Simulation summary

crystal	case	method	remark	ΔEr for forming the separated products [eV]	product desorption energy [eV]	E_des (from the most stable adsorbed form found) [eV]
Ta(110) with 3.3×10¹⁴ cm⁻² F adsorbed on the terrace	etch step *TaF2 + *F → TaF3(g) (the Ta is an adatom, and takes F from the terrace), 1.23 nm² surface cell	r2SCAN+rVV10	not checked against measurements; a structure isn't fully relaxed	4.78	3.79	4.00